1. Na$_2$Li$_2$SnO$_4$ (#12), +3% axial strain in the [100] direction: CAM-B3LYP calculated E$_g$ (direct) 6.772 eV
2. CaSrZnN$_2$ (#107): DFT (LDA) calculated E$_g$ (direct) 0.791 eV
3. K$_5$AgO$_2$S (#123), constrained to the K$_5$AuO$_2$S lattice: DFT-PBEsol calculated E$_g$ (direct) 1.774 eV
4. Li$_5$Br$_4$F (#166): vdW-DF2 calculated E$_g$ (direct) 4.221 eV
5. MgNb2O5 (Cmcm): DFT-HSE06 calculated E$_g$ (direct) 1.275 eV
6. In$_2$Ga$_3$P$_4$Sb (#160): DFT-HSE06 calculated E$_g$ (direct) 0.359 eV, hole effective mass m$_h$* harmonically averaged over directions 0.187 mₑ
7. Pt$_2$SeS (#69), -2.25% strain along the [100] axis, no transverse cell relaxation: GLLB-SC calculated E$_g$ (direct) 0.529 eV
8. GaBNP (#26), -1.2% axial strain in the [100] direction: HSEsol calculated E$_g$ (direct) 1.434 eV
9. diarsenic triselenide (As$_2$Se$_3$) (#166), +3.6% biaxial strain in (0001), no Poisson relaxation: N12-SX calculated E$_g$ (direct) 0.902 eV [measured: unstrained As2Se3 (phase not stated): smallest direct gap = 2.0 eV (single crystal, 300 K, optical absorption)]
10. K$_2$AlH$_5$ (#123): WC calculated E$_g$ (direct) 2.697 eV
11. CaMgPO4F (C2/c), +2.25% shear strain between [100] and [010]: vdW-DF-cx calculated E$_g$ (direct) 5.873 eV
12. GeSi$_7$ (#8): PBEsol+SOC calculated E$_g$ (direct) 0.819 eV
13. Mg2ZnO3 (I4/mmm), -1.6% uniaxial strain along [001]: DFT-HSE06 calculated E$_g$ (direct) 5.270 eV
14. NaAlP$_2$Se$_3$S$_3$ (#1): HSE06+D3 calculated E$_g$ (direct) 3.426 eV
15. YCdInO4 (R3m), on the lattice of ScCdInO4: DFT-HSE06 calculated E$_g$ (direct) 2.903 eV
16. CsK4H5 (C2/m), -0.5% biaxial strain in the (001) plane: mBJ calculated E$_g$ (direct) 5.354 eV
17. ScHfTaO$_6$ (#102), +4.5% strain along the [100] axis, no transverse cell relaxation: DFT-PBEsol calculated E$_g$ (direct) 3.426 eV
18. CuAl$_3$As$_2$Se$_2$ (#115), constrained to the CuAl$_3$As$_2$Te$_2$ lattice: TASK calculated E$_g$ (direct) 1.569 eV
19. Rb$_3$AgO$_2$ (#72): DFT-HSE06 calculated E$_g$ (direct) 2.830 eV
20. Ga$_4$AlP$_4$As (#44), under biaxial strain of +0.8% in the (010) plane: optB86b-vdW calculated E$_g$ (direct) 1.349 eV
21. wurtzite ZnSe (P63mc), +2% uniaxial strain along [1-100]: EV93 calculated E$_g$ (direct) 1.938 eV [measured: unstrained ZnSe (wurtzite, P63mc): band gap = 2.8 eV (300 K, direct)]
22. wurtzite cadmium monoxide (#186), +4.5% biaxial strain in (10$\bar{1}$0), no Poisson relaxation: HISS calculated E$_g$ (direct) 1.786 eV, strain energy E$_s$ 44.56 meV atom⁻¹, direction-averaged in-plane stress σ$_{ip}$ (positive for tension) 9.121 GPa [measured: unstrained CdO (rock salt, Fm-3m): smallest direct gap = 2.3 eV]
23. SnSi$_{11}$ (#25), constrained to the GeSi$_{11}$ lattice: DFT-HSE06 calculated E$_g$ (direct) 0.769 eV
24. RbLiBr2 (Immm), +1.5% uniaxial strain along [100], other dimensions held: DFT-HSE06 calculated E$_g$ (direct) 5.376 eV